{"formula": "amorphous InGaZnO_x (In/Ga/Zn molar ratio 2/1/3)", "case": "Zn atom (bonded to 4 O; 3.61 Å from the defect) at an O vacancy holding one H (charge +1; as H on metal; the missing O was bonded to 2 In and 2 Zn; nearest metals Zn at 2.0 Å, In at 2.3 Å, In at 2.3 Å, Zn at 3.0 Å and Zn at 3.1 Å)", "xc": "r2SCAN meta-GGA", "remark": "such values missed their lab check; a learned potential made the glass", "zinc-67 quadrupolar coupling C_Q [MHz]": 13.8, "asymmetry parameter η of the electric field gradient tensor": 0.88}
{"formula": "vacancy of Mo beside O on Se's site in free-standing monolayer 2H-MoSe2", "xc": "r2SCAN+rVV10 with spin–orbit coupling", "remark": "such values missed their lab check", "(1-/2-) thermodynamic transition level above the valence band edge [eV]": 1.67, "(1-/2-) thermodynamic transition level below the conduction band edge [eV]": -0.21, "(-1/-2) transition level referenced to vacuum [eV]": -3.81}
{"formula": "amorphous InGaZnO4 with 6.9 OH per nm²", "case": "band of the bend of OH bonded to Ga (the lower in wavenumber of 2 such; one mode per cell) at the reacting site before the step O-H* + SiMe3(NMe2) → O-SiMe3* + HNMe2, 1.2 nm² cell", "xc": "DFT (PBEsol)", "remark": "not checked against measurements; one small patch, and a learned potential made the glass", "IR intensity per cell from the dynamic dipole normal to the surface [km/mol]": 21}
{"formula": "OH-terminated Si(111) (one OH per top Si) with 7.8 OH per nm² replaced by Cl", "case": "reaction OH(surface) + HCl(g) → Cl(surface) + H2O(g), 1.15 nm² cell", "xc": "HSE06//r2SCAN+rVV10", "remark": "r2SCAN+rVV10 missed its lab check on metals", "coverage-averaged reaction energy, 0 → this coverage [eV]": -0.11, "mean reaction energy between 5.2 nm⁻² and this coverage [eV]": -0.07}